ZnCuAg2Ba2F14 (space group C2/c)
functional: DFT-r2SCAN
electron mass (along b): 41 m_e
electron mass (at 3° from the normal to the bc plane): 45 m_e

C14H12ClNO2 (space group P-1)
functional: r2SCAN+rVV10
electron mass (at 16° from a): 4.7 m_e
electron mass (at 26° from the normal to the ac plane): 8.6 m_e
electron mass (at 9° from [011]): 19 m_e

thallium metavanadate (space group Pbcm)
functional: DFT-r2SCAN
electron mass (along b): 3.8 m_e
electron mass (along c): 5.5 m_e
electron mass (along a): 27 m_e

Bi2GdO4F (space group P4/mmm)
functional: DFT-r2SCAN
electron mass (in the ab plane): 0.26 m_e
electron mass (along c): 0.39 m_e

C12H9FN2O (space group Cc)
functional: r2SCAN+rVV10
electron mass (normal to the bc plane): 9.7 m_e
electron mass (along b): 13 m_e
electron mass (along c): 25 m_e

Hg2OsF8 (space group P-1)
functional: DFT-r2SCAN
electron mass (at 12° from a): 0.81 m_e
electron mass (at 6° from b): 1.1 m_e
electron mass (at 10° from the normal to the ab plane): 1.1 m_e

NbSbO5 (space group C2/c)
functional: DFT-r2SCAN
electron mass (at 17° from c): 0.61 m_e
electron mass (at 17° from the normal to the bc plane): 0.79 m_e
electron mass (along b): 0.96 m_e

CrNa2RbO4 (space group I-42m)
functional: r2SCAN+U
electron mass (in the ab plane): 4.5 m_e
electron mass (along c): 7.1 m_e

C11H8BrN3O3 (space group P2_1)
functional: r2SCAN+rVV10
electron mass (along b): 34 m_e

TiHgCl3 (space group P-1)
functional: r2SCAN+U+rVV10
electron mass (at 9° from a): 5.6 m_e
electron mass (at 11° from the normal to the ab plane): 23 m_e
electron mass (at 18° from the normal to the ac plane): 40 m_e

Sn2GeTe3 (space group P-3m1)
functional: r2SCAN+rVV10
electron mass (in the ab plane): 0.16 m_e
electron mass (along c): 0.098 m_e

MoFr2F6 (space group I4/mmm)
functional: r2SCAN+U
electron mass (in the ab plane): 16 m_e

Bi3Rh3Nb2Mg (space group Cc)
functional: DFT-r2SCAN
electron mass (along b): 0.62 m_e
electron mass (at 6° from [101]): 0.64 m_e
electron mass (at 6° from [10−1]): 1.2 m_e

HfTiO4 (space group P21212)
functional: DFT-r2SCAN
electron mass (along a): 2.8 m_e
electron mass (along b): 7.7 m_e
electron mass (along c): 23 m_e

NpHBr2 (space group P6_3/mmc)
functional: r2SCAN+rVV10
electron mass (in the ab plane): 18 m_e

InCrTaO6 (space group P42nm)
functional: r2SCAN+U
electron mass (in the ab plane): 3.5 m_e
electron mass (along c): 11 m_e

CsCuF3 (space group I4/mcm)
functional: DFT-r2SCAN
electron mass (in the ab plane): 9.4 m_e
electron mass (along c): 1.7 m_e

C7H7N3O2 (space group Pc)
functional: r2SCAN+rVV10
electron mass (at 6° from c): 1.2 m_e
electron mass (at 6° from the normal to the bc plane): 7.5 m_e
electron mass (along b): 9.5 m_e

TcAg3Br7 (space group Cm)
functional: r2SCAN+rVV10
electron mass (along b): 5.8 m_e
electron mass (at 23° from [101]): 7.9 m_e
electron mass (at 4° from [10−1]): 9.8 m_e

Mn3Sc3Se8 (space group R-3m)
functional: DFT-r2SCAN
electron mass (in the ab plane): 1.7 m_e
electron mass (along c): 0.92 m_e

WSc6O12 (space group R-3)
functional: DFT-r2SCAN
electron mass (in the ab plane): 18 m_e
electron mass (along c): 3.4 m_e

Si(NH3)2F4·2NH3 (space group Cmce)
functional: r2SCAN+rVV10
electron mass (along c): 0.55 m_e
electron mass (along b): 0.57 m_e
electron mass (along a): 0.57 m_e

CdCu2Te3O8Cl2 (space group P2/c)
functional: r2SCAN+rVV10
electron mass (at 6° from [101]): 8.9 m_e
electron mass (at 2° from [10−1]): 15 m_e
electron mass (along b): 45 m_e

Pd2S3 (space group Pmmn)
functional: r2SCAN+rVV10
electron mass (along c): 0.85 m_e
electron mass (along a): 1.1 m_e
electron mass (along b): 2.3 m_e